DFT results

a-InGaZnO₄ (low density, 5.24 g/cc), O atom (neighbours Ga at 1.75 Å (which has 4 O), Zn at 1.90 Å (4 O), In at 2.16 Å (4 O); 3.3 Å from the defect) at an O vacancy holding one H (charge -1; as H on metal; the missing O was bonded to 2 In and 2 Zn; nearest metals In at 1.7 Å, Zn at 1.8 Å, In at 2.1 Å, Zn at 2.3 Å and Ga at 3.4 Å) | HSE06 ΔSCF on r2SCAN geometries (remark: not checked against measurements; a learned potential made the glass; it may ionize in a larger cell; metals trap two of the electrons, and in HSE06 such forms are almost never as stable as charge +1; without the cell's charged background, about 0.2 eV higher per unit of positive charge) | O 1s chemical shift in binding energy, referenced to the average of all O sites in the defect-free film: -0.51 eV
Zr solute at the Σ5(310)[001] STGB in bcc Mo, one solute atom per 0.78 nm² | PBEsol (remark: the same calculation in r2SCAN missed its lab check) | segregation energy at the preferred site with respect to the substitutional position in bulk Mo (negative = exothermic): -0.45 eV
α-cristobalite SiO₂(101) surface with 4.9 single silanol groups per nm², Cl atom (in Cl4HOSi2; bonded to Si; one of 4 alike) of the adsorbed product of the step O-Si(SiCl3)Cl2* + H2O → O-Si(SiCl3)Cl(OH)* + HCl (earlier: Si2Cl6 binds at O-H and loses Cl as HCl; SiCl3 = trichlorosilyl), coverage 0.61 per nm² | r2SCAN+rVV10 (remark: the product may have lower forms) | length of the Cl–Si bond: 2.03 Å | vertical offset Δz from the highest non-H atom of the pre-adsorption surface: 4.8 Å
the gas-phase dissociative ionization e⁻ + Te(SiMe3)Cl → Te(SiMe3)⁺ + Cl + 2 e⁻ | CCSD(T)//ωB97X-D3(BJ) (remark: not checked against measurements) | thermochemical reaction threshold ΔE(0 K): 10.50 eV
HfMo2 (space group Fd-3m), r2SCAN structure | HSE06 | ρλ at constant λ: 12.9 ×10⁻¹⁶ Ω m²
gas-phase reaction ZnCl(OSiMe3) → ZnCl + OSiMe3 | a collision-limit estimate on ωB97M-V//PBE0-D3(BJ) (remark: not checked against measurements; unsure, as CCSD(T) disagrees) | common logarithm of an upper bound on the high-pressure-limit rate constant in s⁻¹ at 200 °C: -28.2 | common logarithm of an upper bound on the high-pressure-limit rate constant in s⁻¹ at 300 °C: -20.1 | common logarithm of an upper bound on the high-pressure-limit rate constant in s⁻¹ at 400 °C: -14.4
HCl-dosed hydroxylated m-HfO₂(001), 7.6 bridging OH/nm² before dosing and 5.7 HCl/nm² adsorbed, 1.05 nm² cell | r2SCAN+rVV10 (remark: a rebuilt layer, which a real surface needn't reach) | initial mean Bader charge of surface Hf later bonded to 1 added Cl: 2.70 e | post-modification mean Bader charge of surface Hf bound to 1 added Cl: 2.72 e | average backbond length to O before the modification for surface Hf bound to 1 of the added Cl (intact backbonds only): 2.113 Å | average backbond length to O after the modification for surface Hf bound to 1 of the added Cl (intact backbonds only): 2.122 Å
β-Si₃N₄, Si(N)–Oᵢ center, charge -3, on the N site with 3 Si at 1.73 to 1.74 Å, atom: N with 3 Si at 1.67 to 1.88 Å, 2.8 Å from the defect | HSE06 ΔSCF on r2SCAN geometries (remark: such values missed their lab check) | ΔEB(N 1s) relative to the same site in the perfect lattice: -2.63 eV | N 1s binding energy minus its site-averaged value in the defect-free lattice: -2.53 eV
amorphous phase of In-Ga-Zn-O with 1:3:6 cation stoichiometry, O atom (neighbours Zn at 1.93 Å (which has 4 O), In at 2.14 Å (6 O), In at 2.15 Å (5 O); 5.01 Å from the defect) at an O vacancy holding two H (charge +1; as two H on metals; the missing O was bonded to 4 Zn; nearest metals Zn at 1.8 Å, Zn at 2.1 Å, Zn at 2.5 Å, Zn at 2.8 Å and Ga at 3.4 Å) | r2SCAN (remark: a learned potential made the glass; the structure isn't a minimum in HSE06; this form is never the stable one in HSE06) | ¹⁷O Fermi contact term: -19.1 MHz | ¹⁷O HFC tensor principal value of least magnitude: 6.6 MHz | principal ¹⁷O hyperfine coupling constant of intermediate magnitude: 7.0 MHz | largest-magnitude principal component of the oxygen-17 hyperfine interaction: -71.0 MHz
Si₄O₅N₂ layer on the (001) surface of silicon, O atom (bonded to 2 Si at 1.63 to 1.64 Å with an angle of 147°; 2.7 Å from the defect's centre; 2.7 Å into the amorphous Si4O5N2 from the interface) at a Si dangling bond (backed by three Si, a model of the Pb1 centre) with added OH (charge 0; 0.1 Å into the amorphous Si4O5N2 from the interface) in a stack | r2SCAN ΔSCF on HSE06 geometries (remark: atoms' shifts narrowly missed their lab check; one small model of the interface) | O 1s chemical shift relative to the same atom in the absence of the defect: 0.37 eV
the reaction Al(iPr-amd)Cl2* → AlCl2* + iPr-amd* on Al/Co-terminated CoAl(110), iPr-amd: N,N'-diisopropylacetamidinate | RPBE//rev-vdW-DF2 (remark: this method puts whole depositions too far uphill; the program warned about an electronic state) | reaction energy for separately adsorbed reactants and products: -0.14 eV
TiSi2 (space group Cmcm), O trapped at a vacancy of Si, the lowest of the inequivalent Si sites, O next to 1 Si and 2 Ti | r2SCAN | smallest ħω of the three localized O modes in a rigid host lattice: 36 meV | intermediate ħω of the three localized O modes in a rigid host lattice: 44 meV | highest of the three localised-mode energies of oxygen (frozen host): 67 meV
Hf–Bi pair (neutral atoms, isolated), lowest electronic state found, relative to the separate atoms | scalar-relativistic ωB97M-V (remark: not checked against measurements) | interaction energy at a separation of 0.45 Å: 7881.3 eV | interaction energy at a separation of 0.5 Å: 5494.9 eV | interaction energy at a separation of 0.6 Å: 2827.2 eV | interaction energy at a separation of 0.7 Å: 1572.2 eV | interaction energy at a separation of 0.8 Å: 915.5 eV | interaction energy at a separation of 0.9 Å: 554.0 eV
Ni(EtCp)2 adsorbed on Ni-terminated δ-Ni2Si(100) (axes b < a < c) precovered with 22.9 Ni per nm², 1.57 nm² cell | rev-vdW-DF2 | d_min(C–Ni), adsorbate C to surface Ni: 2.02 Å | maximum C-C bond length within the adsorbate: 1.53 Å | maximum Ni–C bond distance in the adsorbate: 2.25 Å
GaN (gallium nitride), V(Ga)–V(N) center, net spin 2 μB at charge +2 and 1 μB at charge +1 | DD-r2SCAN (remark: such values missed their lab check) | reorganisation energy λ for q = +2, starting at the q = +1 equilibrium geometry: 0.57 eV | Huang–Rhys factor in charge state +2, starting from the geometry of charge state +1: 14 | energy of the effective phonon mode at charge +2, 1D configuration coordinate for the +2/+1 transition: 35 meV | reorganisation energy λ for q = +1, starting at the q = +2 equilibrium geometry: 0.64 eV | Huang–Rhys factor in charge state +1, starting from the geometry of charge state +2: 15 | energy of the effective phonon mode at charge +1, 1D configuration coordinate for the +2/+1 transition: 37 meV
4H-SiC (space group P63mc), interstitial Mo, in its lowest form at each charge | HSE06 (remark: not checked against measurements) | (0/+1) level relative to the valence band maximum: 1.85 eV | linear pressure coefficient of ε(+1/0) − E_VBM: -3 meV/GPa | pressure coefficient of the energy separation from the (+1/0) level up to the CBM: 5 meV/GPa
β-PdCu | PBEsol (remark: not checked against measurements) | SF, summed over both spins: 35.4 Å⁻² | Fermi velocity averaged over the Fermi surface: 6.39 ×10⁵ m/s | N(EF): 0.803 states/(eV atom)
RuAl (space group Pm-3m), Ti on Al's site at the top of the slip by [001] on (110) | RPBE on r2SCAN geometries (remark: not checked against measurements; the reference site may not be converged; the straight path's top, though a path that relaxes sideways is lower) | segregation energy at the site closest to the fault plane (negative = bound): 0.479 eV | minimum segregation energy among sites near the fault, negative if attractive: -0.012 eV
AlN(0001), with NH2 on three in four of the top Al atoms and NH3 on the rest, surface N atom (bonded to H and Al, and to C of the adsorbate; accepting 2 H bonds from N, donating an H bond to N; level with the adsorbate-free surface's top heavy atom; one of 2 alike) beside reacted hexafluorobutadiene (split into C4HF5 (with H from the slab, on N) and F (with no bond to the surface)), coverage 1.00 per nm² | r2SCAN+rVV10 (remark: the slab has an unscreened polarization field; other products may be lower) | length of the N–H bond: 1.04 Å | length of the N–Al bond: 1.86 Å | nitrogen–carbon bond distance to the adsorbate: 1.37 Å | shortest H-bond length H···A (accepted from N): 2.27 Å | d(H···N) of the donated H-bond: 2.00 Å
polar orthorhombic (Pca21) HfO₂ with 6.25% Si on the cation sites, the dopants filling adjacent cation planes in turn, normal to the b axis, stress-free, Hf30Si2O64 cell, uniform polarization reversal through the tetragonal structure | r2SCAN+rVV10 (remark: not checked against measurements; the path passes a structure below both polar states) | switching barrier Eb: 2.1 meV per formula unit
an isolated pair of neutral I and Lu atoms, lowest electronic state found, relative to the separate atoms | scalar-relativistic r2SCAN (remark: not checked against measurements) | interaction energy at a separation of 0.4 Å: 8216.6 eV | interaction energy at a separation of 0.45 Å: 5646.1 eV | interaction energy at a separation of 0.5 Å: 4005.4 eV | interaction energy at a separation of 0.6 Å: 2170.7 eV | interaction energy at a separation of 0.7 Å: 1237.5 eV | interaction energy at a separation of 0.8 Å: 729.6 eV
chlorine-terminated Si(001)-2×1 surface, reaction PH3(g) + Cl* → PH2* + HCl(g) (exchange with a surface group; the two bonds swap partners) at a surface Si atom, 2.36 nm² cell | ωB97M-V//r2SCAN+rVV10 (remark: not checked against measurements) | E_ads of the unreacted molecule (negative = bound): -0.14 eV | energy of reaction between isolated reactants and isolated products: 0.46 eV | E_rxn with the gaseous product still adsorbed, relative to the separated reactants: 0.72 eV
Ga dangling bond (backed by two As and one O) with added H near the interface of Al2O3 on cation-terminated In0.5Ga0.5As(001), 0.3 Å into the In0.5Ga0.5As from interface 2, the lower cation-terminated (001) face of In0.5Ga0.5As against Al2O3 | HSE06 (remark: one site in one model; a lower structure may be missing; not checked against measurements) | binding energy (positive if bound) relative to interstitial H 7.3 Å into the In0.5Ga0.5As (Fermi level at the VBM of In0.5Ga0.5As): 0.21 eV | binding energy (positive if bound) relative to interstitial H 7.3 Å into the In0.5Ga0.5As (Fermi level at mid-gap of In0.5Ga0.5As): 0.73 eV | binding energy (positive if bound) relative to interstitial H 7.3 Å into the In0.5Ga0.5As (Fermi level at the CBM of In0.5Ga0.5As): 1.25 eV
the asymmetric 21.8° grain boundary (1 -5 3)/(1 -17 5) (Σ21) in CsCl-type NiAl | RPBE (remark: not checked against measurements; may depend on the cell's size) | grain boundary energy per unit area: 1.11 J m-2